Simulation summary

1. ordered Sn₀.₂₅Si₀.₇₅O₂ (C2, #5): revTPSS (remark: doubtful: it includes the strain energy of another functional's geometry) ΔHf -2.42 eV atom⁻¹